Calculated properties

Task: estimate the r2SCAN with HSE06 band edges result for fluorine replacing oxygen (F_O) in cubic Ba2PtZrO6 (space group #225).
Answer: unpaired-electron count n_unp at a net charge of +1 0.00, unpaired-electron count n_unp at a net charge of 0 1 and unpaired-electron count n_unp at a net charge of -1 0.00

Task: estimate the r2SCAN+rVV10 result for the (101) surface of Ag2Ti2P2S11 (space group Pnma) (ending in 2 S over AgS3, from the bulk band edges).
Answer: ionization potential (IP) 5.8 eV